Crystal; Symmetry; Functional; Result
monoclinic Rb2CO3; P21/c, No. 14; HSE06; calculated bandgap energy 5.31 eV
CaVOS2; C2/m; r2SCAN; "3d-projected electron count per V site in the occupied bands 3.3; V 3d-band center vs. EF (occupied states) -2.70 eV; 2p-projected electron count per O site in the occupied bands 5.1; O 2p-band center vs. EF (occupied states) -3.70 eV; 3p-projected electron count per S site in the occupied bands 4.8; S 3p-band center vs. EF (occupied states) -2.85 eV"
VCr3Ir4; I4/mmm; r2SCAN; "3d-projected electron count per V site in the occupied bands 3.8; V 3d-band center vs. EF (occupied states) -2.47 eV; 3d-projected electron count per Cr site in the occupied bands 5.0; Cr 3d-band center vs. EF (occupied states) -2.08 eV; 5d-projected electron count per Ir site in the occupied bands 7.9; Ir 5d-band center vs. EF (occupied states) -3.33 eV"
orthorhombic WRh3; Pmmn, No. 59; r2SCAN; "main component Vzz of the EFG tensor at W 6.24 ×10²¹ V/m²; EFG asymmetry parameter η at the W site 0.23"
orthorhombic AgMnAuO4; Imma, No. 74; r²SCAN+U; "density of states effective mass for electrons 4.2 mₑ; effective density of states at the conduction band edge at 300 K 2.2e+20 per cm³; CB1–CB2 separation within the CBM spin channel 0.57 eV; hole effective mass mp* 1.6 mₑ; DOS effective mass m*_DOS (holes) 3.3 mₑ; effective density of states in the valence band at 300 K 1.5e+20 per cm³"
orthorhombic Li8Sb2Te; Immm, No. 71; r2SCAN; "5s-projected electron count per Sb site in the occupied bands 1.6; Sb 5s-band center vs. VBM (occupied states) -8.59 eV; 5p-projected electron count per Sb site in the occupied bands 4.9; Sb 5p-band center vs. VBM (occupied states) -1.63 eV; 5s-projected electron count per Te site in the occupied bands 1.8; Te 5s-band center vs. VBM (occupied states) -11.36 eV"
orthorhombic AuGeS; Pca21, No. 29; r2SCAN; calculated Eg (with SOC) 0.00 eV
orthorhombic Pt2TiIn; Pmmn, No. 59; r2SCAN; "mean Bader effective charge QB of Pt -1.11 e; mean Bader effective charge QB of Ti 1.55 e; mean Bader effective charge QB of In 0.66 e"
orthorhombic TiNb5Rh6; Immm, No. 71; r2SCAN; "λ at the reflectance dip 470 nm; R at the reflectance dip 53 %"
RbK2IrO2; Pnnm; r2SCAN; volume per atom 23.4 Å³ per atom
hexagonal Zr3RhPt2Al3; P-62m, No. 189; r2SCAN; "mean Zr Bader volume 13.8 Å3; mean Rh Bader volume 30.3 Å3; mean Pt Bader volume 29.8 Å3; mean Al Bader volume 9.0 Å3"
triclinic C30H32N2O8; P-1, No. 2; HSE06; calculated bandgap energy 3.06 eV
monoclinic C8H12Br4; P21/c, No. 14; r²SCAN+rVV10 shifted to the HSE06 gap; "threshold energy for direct absorption of 1 per micrometer 6.00 eV; calculated blueshift of the absorption onset from the bandgap 0.12 eV; threshold energy for direct absorption of 10 per micrometer 6.29 eV; 589 nm absorption coefficient due to k-conserving transitions 0.00 per μm; ideal solar cell efficiency for a 0.5 μm thick absorber with direct absorption only 0.0 %"
tetragonal FePd9Al2; P4/mmm, No. 123; r2SCAN; "mean Fe Bader volume 10.8 Å3; mean Pd Bader volume 16.5 Å3; mean Al Bader volume 7.3 Å3"
ScIr2Ga4; R-3m; r2SCAN; "4p-projected electron count per Ga site in the occupied bands 2.1; Ga 4p-band center vs. EF (occupied states) -3.82 eV"
triclinic C5H9N3S; P-1, No. 2; r²SCAN+rVV10; "electron effective mass at 19° from [01−1] 1.0 mₑ; electron effective mass at 11° from [011] 4.8 mₑ; effective electron mass at 4° to the a* axis 36 mₑ"